Simulation summary

Crystal	System	Functional	Remark	C_Q(¹⁷O) [MHz]
amorphous InGaZnO4 (a-InGaZnO4)	O atom (bonded to 2 In and 1 Zn; 3.03 Å from the defect) at an O vacancy holding one H (charge +1; as H on metal; the missing O was bonded to 1 In, 1 Ga and 1 Zn; nearest metals In at 1.9 Å, Ga at 2.3 Å, Zn at 2.4 Å, In at 2.8 Å and In at 3.4 Å)	HSE06 on r2SCAN geometries	such values missed their lab check; a learned potential made the glass	5.42